Computed values

Crystal, Space group, Method, Result
Cu₄PdNi, P4/mmm, DFT-r2SCAN, elastic constant (C11) 195 GPa; elastic constant (C12) 161 GPa; elastic constant (C13) 175 GPa; elastic constant (C33) 180 GPa; elastic constant (C44) 117 GPa; elastic constant (C66) 112 GPa
YLa₅Te₆, C2/m, r2SCAN+rVV10, elastic constant (C11) 94.0 GPa; elastic constant (C12) 35.2 GPa; elastic constant (C13) 56.0 GPa; elastic constant (C22) 94.9 GPa; elastic constant (C23) 55.8 GPa; elastic constant (C33) 73.2 GPa
Cr₄TaTi, F-43m, DFT-r2SCAN, elastic constant (C11) 341 GPa; elastic constant (C12) 184 GPa; elastic constant (C44) 99.9 GPa
MoNbTa₂S₈, Pmm2, r2SCAN+rVV10, elastic constant (C44) 8.9 GPa; elastic constant (C55) 72.2 GPa; elastic constant (C66) 9.4 GPa
IrCo₂, Cm, DFT-r2SCAN, elastic constant (C44) 127 GPa; elastic constant (C55) 125 GPa; elastic constant (C66) 120 GPa; elastic constant (C15) -33.7 GPa; elastic constant (C25) 29.0 GPa; elastic constant (C35) 13.4 GPa
BaS₂, I4/mcm, r2SCAN+rVV10, elastic constant (C11) 69.8 GPa; elastic constant (C12) 48.8 GPa; elastic constant (C13) 29.7 GPa; elastic constant (C33) 82.8 GPa; elastic constant (C44) 21.6 GPa; elastic constant (C66) 38.4 GPa
La₂LiHO₃, Immm, DFT-r2SCAN, elastic constant (C11) 262 GPa; elastic constant (C12) 49.0 GPa; elastic constant (C13) 90.0 GPa; elastic constant (C22) 237 GPa; elastic constant (C23) 84.5 GPa; elastic constant (C33) 256 GPa
Rh₃Ni₇, C2/m, DFT-r2SCAN, elastic constant (C44) 141 GPa; elastic constant (C55) 75.8 GPa; elastic constant (C66) 138 GPa; elastic constant (C15) 28.9 GPa; elastic constant (C25) 4.4 GPa; elastic constant (C35) -28.5 GPa
SnPt₆Y, P4/mmm, DFT-r2SCAN, elastic constant (C11) 262 GPa; elastic constant (C12) 171 GPa; elastic constant (C13) 172 GPa; elastic constant (C33) 267 GPa; elastic constant (C44) 86.8 GPa; elastic constant (C66) 83.6 GPa
B19′ CuZr, -, DFT-r2SCAN, elastic constant (C11) 157 GPa; elastic constant (C12) 92.9 GPa; elastic constant (C13) 103 GPa; elastic constant (C22) 198 GPa; elastic constant (C23) 98.6 GPa; elastic constant (C33) 191 GPa
ordered Cd₀.₅Zn₀.₅O, R3m, DFT-r2SCAN, elastic constant (C11) 156 GPa; elastic constant (C12) 92.3 GPa; elastic constant (C13) 96.1 GPa; elastic constant (C33) 221 GPa; elastic constant (C44) 16.1 GPa; elastic constant (C14) -11.4 GPa
GaAuMg₂, P4/mmm, DFT-r2SCAN, elastic constant (C11) 82.8 GPa; elastic constant (C12) 72.3 GPa; elastic constant (C13) 60.6 GPa; elastic constant (C33) 82.1 GPa; elastic constant (C44) 47.9 GPa; elastic constant (C66) 41.8 GPa